Calculated properties

According to r2SCAN, the Y-V-Ga compound YV2Ga4 (space group I4/mmm, No. 139) has an antiferromagnetic transition temperature of 825 K, a mean-field ordering temperature of 1150 K, a paramagnetic Curie–Weiss temperature of -478 K, a spin-wave bandwidth of 575 meV, a highest magnon speed of 130 km/s and a min. magnon speed of 110 km/s.
According to r2SCAN+rVV10, the barium manganese aluminum sulfide Ba2MnAlS5 (space group Cmc21, No. 36) has an antiferromagnetic transition temperature of 31 K, a mean-field ordering temperature of 83 K, a paramagnetic Curie–Weiss temperature of 72 K and a highest magnon speed of 1.3 km/s.